## Co4SnSb12 (space group Im-3), (211) surface, ending in Co2SnSb2 over 2 Sb
DFT-r2SCAN results
WF: 4.40 eV

## Mg6Pd (space group No. 63), (001)-oriented surface, top layer a half-occupied layer of Mg, then Mg
DFT-r2SCAN results
WF: 3.33 eV

## Pd5Ga3 (space group No. 55), (100)-oriented surface, top layer Pd, then Ga
DFT-r2SCAN results
WF: 4.49 eV

## La8Cu3O16 (space group No. 1), (010)-oriented surface, top layer O, then LaO
DFT-r2SCAN results
WF: 3.56 eV